Simulation summary

r2SCAN+U predicts that Sr2La6Cu3IrO16 (C2/m) has a field gradient Vzz (Sr) of -6.84 ×10²¹ V/m², a field gradient's asymmetry (Sr) of 0.68, a quadrupole coupling size (Sr) of 50.5 MHz and a highest NQR line (Sr) of 8.09 MHz.

r2SCAN+rVV10 gives Cs2RuCl5F (I4mm) a field gradient Vzz (Cs) of -3.48 ×10²¹ V/m², a field gradient's asymmetry (Cs) of 0.98, a quadrupole coupling size (Cs) of 0.289 MHz, a highest NQR line (Cs) of 0.055 MHz, a field gradient Vzz (Ru) of 18.3 ×10²¹ V/m² and a field gradient's asymmetry (Ru) of 0.00.

r2SCAN meta-GGA gives the palladium rhodium selenide Pd2RhSe2 (Ibam) a field gradient Vzz (Rh) of 4.28 ×10²¹ V/m², a field gradient's asymmetry (Rh) of 0.16, a field gradient Vzz (Se) of -7.74 ×10²¹ V/m² and a field gradient's asymmetry (Se) of 0.75.

r2SCAN meta-GGA gives MgCu6Al6 (Immm) a field gradient Vzz (Mg) of -0.12 ×10²¹ V/m², a field gradient's asymmetry (Mg) of 0.67, a quadrupole coupling size (Mg) of 0.566 MHz and a highest NQR line (Mg) of 0.158 MHz.

r2SCAN meta-GGA gives V2Re (I4/mmm) a field gradient Vzz (V) of 0.27 ×10²¹ V/m², a field gradient's asymmetry (V) of 0.00, a quadrupole coupling size (V) of 0.344 MHz, a highest NQR line (V) of 0.074 MHz, a field gradient Vzz (Re) of -2.31 ×10²¹ V/m² and a field gradient's asymmetry (Re) of 0.00.

r2SCAN meta-GGA predicts that Ba4CoI2O12 (R-3m) has a field gradient Vzz (Co) of 6.85 ×10²¹ V/m², a field gradient's asymmetry (Co) of 0.02, a quadrupole coupling size (Co) of 69.6 MHz, a highest NQR line (Co) of 14.9 MHz, a field gradient Vzz (I) of 1.24 ×10²¹ V/m² and a field gradient's asymmetry (I) of 0.18.

r2SCAN meta-GGA predicts that the strontium manganese ruthenium germanide SrMnRuGe2 (I-4m2) has a field gradient Vzz (Sr) of -4.11 ×10²¹ V/m², a field gradient's asymmetry (Sr) of 0.00, a quadrupole coupling size (Sr) of 30.3 MHz, a highest NQR line (Sr) of 5.05 MHz, a field gradient Vzz (Mn) of 2.79 ×10²¹ V/m² and a field gradient's asymmetry (Mn) of 0.00.

r2SCAN meta-GGA predicts that Ba2Zn2GeSi (P-6m2) has a field gradient Vzz (Ba) of -6.30 ×10²¹ V/m², a field gradient's asymmetry (Ba) of 0.00, a quadrupole coupling size (Ba) of 36.0 MHz, a highest NQR line (Ba) of 18.0 MHz, a field gradient Vzz (Ge) of -3.53 ×10²¹ V/m² and a field gradient's asymmetry (Ge) of 0.00.